First-principles data

YHfC4 in Pmmm / GGA-PBE / electronic DOS in a window of about ±0.4 eV centered on the Fermi energy: 0.198 states/eV per atom
Nb2CP MAX phase, neutral P antisite on the C site (P_C), 32-atom simulation cell / SCAN / electronic DOS in a window of about ±0.4 eV centered on the Fermi energy: 0.343 states/eV per atom
WMoS4 in No. 6, 2D sheet, N = 2 layers / PBE+D3(BJ) (remark: doubtful) / E_vac − E_VBM: 5.4 eV
CoNiSi4 in No. 166, (11-20) facet, 3.7 Å thick layer / GGA-PBE (remark: doubtful: it includes the strain energy of another functional's geometry) / surface energy: 1.4 J m-2